crystal  symmetry  system  method  remark  result
IrSbS4  C2/m  at 300 K  r2SCAN+rVV10  -  cubic forces at classical thermal displacements percent of harmonic 13; four phonon percent of heat carrying phonons scattering 4; tunnelling percent of conductivity 0.00
Gd4GeO8  Pnma  at 300 K  r2SCAN  -  lattice thermal conductivity (a) 2.2 W/(m K); lattice thermal conductivity (b) 3.1 W/(m K); lattice thermal conductivity (c) 3.3 W/(m K)
CuInSeS  Cc  -  r2SCAN with spin–orbit coupling  The undoped crystal's own electrons and holes change the coefficient by 10 μV/K or more up to 10¹⁸ per cm³ at 300 K, up to 10¹⁹ at 600 K and up to 10²⁰ at 900 K, and the second set's often at heavier doping and lower temperature too. Those values, of which some even have their sign reversed, hang on the gap, and on giving electrons and holes the same relaxation time. r2SCAN usually makes a gap too narrow. HSE06 gives these bands a gap of 1.00 eV  undoped Seebeck coefficient (best conducting, 300 K) -289 μV/K; undoped Seebeck coefficient (best conducting, 600 K) -141 μV/K; undoped Seebeck coefficient (best conducting, 900 K) -102 μV/K; undoped Seebeck coefficient (second, 300 K) -332 μV/K; undoped Seebeck coefficient (second, 600 K) -153 μV/K; undoped Seebeck coefficient (second, 900 K) -106 μV/K
AsSe2  C2  -  r2SCAN+rVV10 and r2SCAN  signs depend on the cell's orientation  piezoelectric stress coefficient (e14) 0.02 C/m²; piezoelectric stress coefficient (e16) 0.23 C/m²; piezoelectric stress coefficient (e21) 0.31 C/m²; piezoelectric stress coefficient (e22) 1.49 C/m²; piezoelectric stress coefficient (e23) 0.08 C/m²; piezoelectric stress coefficient (e25) 0.04 C/m²
Ca5V3O13  P63/m  -  r2SCAN  -  mean phonon frequency (Ca) 203 cm-1; mean phonon frequency (V) 428 cm-1; mean phonon frequency (O) 410 cm-1
Cu2ScInO4  P-3m1  -  r2SCAN with spin–orbit coupling  The undoped crystal's own electrons and holes change the coefficient by 10 μV/K or more up to 10¹⁹ per cm³ at 900 K, and the second set's often at heavier doping and lower temperature too. Those values hang on the gap, and on giving electrons and holes the same relaxation time. r2SCAN usually makes a gap too narrow. HSE06 gives these bands a gap of 2.10 eV  undoped carriers of each sign (600 K) 1.2e+16 per cm³; undoped carriers of each sign (900 K) 5.9e+17 per cm³
MgVSi2O6  C2/c  -  r2SCAN+U  -  rms displacement at 298 K (Si, a) 0.061 Å; rms displacement at 298 K (Si, b) 0.067 Å; rms displacement at 298 K (Si, c) 0.061 Å; rms displacement at 298 K (O, a) 0.081 Å; rms displacement at 298 K (O, b) 0.087 Å; rms displacement at 298 K (O, c) 0.077 Å
BiAlS3  P21/c  -  r2SCAN with spin–orbit coupling  -  undoped carriers of each sign (900 K) 3.9e+15 per cm³
CuMnInTe3  Cm  -  r2SCAN+rVV10 and PBEsol+U  -  static dielectric constant 13.1
AgGaTe2  P-4m2  electrons  HSE06 with spin–orbit coupling  -  Seebeck coefficient at 900 K (doping 1e+18 per cm³) -217 μV/K; Seebeck coefficient at 900 K (doping 1e+19 per cm³) -256 μV/K; Seebeck coefficient at 900 K (doping 1e+20 per cm³) -140 μV/K
SrTeS2  C2/c  -  r2SCAN with spin–orbit coupling  The undoped crystal's own electrons and holes change the coefficient by 10 μV/K or more up to 10¹⁹ per cm³ at 900 K, and the second set's often at heavier doping and lower temperature too. Those values, of which some even have their sign reversed, hang on the gap, and on giving electrons and holes the same relaxation time. r2SCAN usually makes a gap too narrow. HSE06 gives these bands a gap of 1.45 eV  undoped Seebeck coefficient (600 K) -494 μV/K; undoped Seebeck coefficient (900 K) -395 μV/K
Zr3Pd4Bi4  I-42m  at 600 K  r2SCAN  -  median free path (heat carriers) 68 nm; median speed (heat carriers) 1.9 km/s; median lifetime (heat carriers) 28 ps
Ba2TmInSe5  Cmc21  -  r2SCAN+rVV10 and r2SCAN  -  largest shear thickness coupling k2 0.6 %; largest clamped film e31f 0.22 C/m²; largest harvesting figure 0.45 GPa
BaAg2O4  I41/a  -  r2SCAN  -  electronic permittivity 7.00; ionic permittivity 4.31; refractive index 2.64; birefringence 0.572; reflectance below the gap 0.204; electronic polarisability 16.8 Å³ per formula unit
Cu2MgSiSe2S2  Fmm2  at 300 K  r2SCAN  -  cubic forces at classical thermal displacements percent of harmonic 20; four phonon percent of heat carrying phonons scattering 13; tunnelling percent of conductivity 2
Sr2YFeO5  Cmc21  at 300 K  r2SCAN+U  -  frequency below which heat is carried in 100 nm grains (50%) 83 cm-1; frequency below which heat is carried in 100 nm grains (90%) 237 cm-1
Ba2Cu3P4  Ibam  holes  HSE06 with spin–orbit coupling  -  Seebeck coefficient at 300 K (doping 1e+18 per cm³) -2 μV/K; Seebeck coefficient at 300 K (doping 1e+19 per cm³) -2 μV/K; Seebeck coefficient at 300 K (doping 1e+20 per cm³) -3 μV/K; Seebeck coefficient at 300 K (doping 1e+21 per cm³) -11 μV/K
VSe3  P21/m  -  r2SCAN+rVV10  -  rms displacement along one axis at 0 K (V) 0.043 Å; rms displacement along one axis at 0 K (Se) 0.045 Å
yttrium oxyfluoride  Pnma  -  r2SCAN  -  mean on site force constant (Y) 228 N/m; mean on site force constant (O) 176 N/m; mean on site force constant (F) 109 N/m
TaNiTe5  Cmcm  electrons  HSE06 with spin–orbit coupling  -  Seebeck coefficient at 600 K (doping 1e+18 per cm³) -2 μV/K; Seebeck coefficient at 600 K (doping 1e+19 per cm³) -2 μV/K; Seebeck coefficient at 600 K (doping 1e+20 per cm³) -2 μV/K; Seebeck coefficient at 600 K (doping 1e+21 per cm³) -3 μV/K
Sr(BF4)2  P-3m1  holes  HSE06 with spin–orbit coupling  The holes are so heavy that they may hop rather than move in bands, which the calculation assumes  Seebeck coefficient at 600 K (doping 1e+18 per cm³) 879 μV/K; Seebeck coefficient at 600 K (doping 1e+19 per cm³) 681 μV/K; Seebeck coefficient at 600 K (doping 1e+20 per cm³) 483 μV/K; Seebeck coefficient at 600 K (doping 1e+21 per cm³) 286 μV/K
Ba2ZnTeO6  R-3m  electrons  r2SCAN with spin–orbit coupling  -  Seebeck coefficient at 600 K (doping 1e+18 per cm³) -471 μV/K; Seebeck coefficient at 600 K (doping 1e+19 per cm³) -277 μV/K; Seebeck coefficient at 600 K (doping 1e+20 per cm³) -113 μV/K
Al8SbAs7  F-43m  -  r2SCAN  -  mean linear thermal expansion (100 K) 1.0 ppm/K; mean linear thermal expansion (200 K) 3.7 ppm/K; mean linear thermal expansion (300 K) 4.7 ppm/K; mean linear thermal expansion (400 K) 5.2 ppm/K; mean linear thermal expansion (500 K) 5.4 ppm/K; mean linear thermal expansion (700 K) 5.6 ppm/K
Ni3Cr2O8  C2221  at 600 K  r2SCAN+U  -  cubic forces at classical thermal displacements percent of harmonic 24; four phonon percent of heat carrying phonons scattering 6; tunnelling percent of conductivity 13